{"formula": "Mn2TeCl2", "sg": "Ibam", "case": "(100) surface", "xc": "r2SCAN+rVV10", "ionization potential (IP) [eV]": 6.10}
{"formula": "Y2Mn2Ni", "sg": "Cmce", "xc": "DFT-r2SCAN", "formation energy [eV per atom]": -0.09}
{"formula": "HfSe", "sg": "P-6m2", "xc": "DFT-r2SCAN", "net magnetic moment μ [μB/atom]": 0.00}
{"formula": "AlBN2", "sg": "P21", "xc": "DFT-r2SCAN", "average volume per atom [Å^3/atom]": 9.0}